When AgRu4MoNb2 (P4/mmm, no. 123) is calculated with PBEsol, the density of states within about 0.4 eV of the Fermi level is 0.772 states/eV per atom. When Ca3EuGe2As4 (Cm) is calculated with r2SCAN, the density of states within about 0.4 eV of the Fermi level is 0.625 states/eV per atom, the spin polarisation near the Fermi level is 92.85 % and the largest spin moment on one atom is 6.536 μB. When Fe5V4Nb (P4/mmm, no. 123) is calculated with PBEsol, the density of states within about 0.4 eV of the Fermi level is 1.113 states/eV per atom, the spin polarisation near the Fermi level is 28.76 % and the largest spin moment on one atom is 0.966 μB. We ran PBEsol on substitutional Na on the W site in MoPt2-type Pt2W (1-in-9 replacement) and found that its density of states within about 0.4 eV of the Fermi level is 0.537 states/eV per atom. When substitutional Fe on the Ru site in Sn2Ru (I4/mcm, no. 140) (1-in-8 replacement) is calculated with LDA, the density of states within about 0.4 eV of the Fermi level is 0.672 states/eV per atom, the spin polarisation near the Fermi level is -11.70 %, the net spin moment of the cell is 2.246 μB and the largest spin moment on one atom is 2.010 μB. When neutral antisite Ga on the Ca sublattice in Ga7ZnCa2 (P-4m2, no. 115) (30-atom supercell) is calculated with PBEsol, the density of states within about 0.4 eV of the Fermi level is 0.269 states/eV per atom. We ran LDA on a neutral Sn-on-Ge antisite (site 6 of 7) in SnGe13 (Imm2) (28-atom cell) and found that its density of states within about 0.4 eV of the Fermi level is 0.037 states/eV per atom. We ran PBEsol on substitutional Se on the B site in alpha-MoB2 (P6/mmm, no. 191) (1-in-16 replacement) and found that its density of states within about 0.4 eV of the Fermi level is 0.522 states/eV per atom. When ordered NbWS2.5Te1.5 (Cm, no. 8) is calculated with rVV10, the density of states within about 0.4 eV of the Fermi level is 0.511 states/eV per atom. When substitutional Co on the Rh site in Zn3PtRhIrY3 (P3, no. 143) (1-in-6 replacement) is calculated with HSE06, the density of states within about 0.4 eV of the Fermi level is 0.453 states/eV per atom. When substitutional Hf on the Ca site in Pt9Ca2Sr (C2/m, no. 12) (1-in-6 replacement) is calculated with BEEF-vdW, the density of states within about 0.4 eV of the Fermi level is 0.610 states/eV per atom. We ran WC on a neutral H interstitial in Al2AuTi3 (P4/mmm, no. 123) (24-atom supercell) and found that its density of states within about 0.4 eV of the Fermi level is 0.870 states/eV per atom. When Yb7Au3 (P63mc) is calculated with r2SCAN (remark: doubtful: the average over energy may be far from the value at the Fermi level itself, and can even change the other way), the density of states within about 0.4 eV of the Fermi level is 6.523 states/eV per atom. When substitutional La on the Ba site (13-fold site) in GaBa5Si2 (Fmmm, no. 69) (1-in-20 replacement) is calculated with HSE06, the density of states within about 0.4 eV of the Fermi level is 0.631 states/eV per atom. We ran HSE06 on SnTi3 (Pm-3n, no. 223) and found that its density of states within about 0.4 eV of the Fermi level is 1.181 states/eV per atom. We ran rev-vdW-DF2 on substitutional Li on the Au site in AuCo2Si4 (R-3m, no. 166) (1-in-4 replacement) and found that its density of states within about 0.4 eV of the Fermi level is 0.391 states/eV per atom.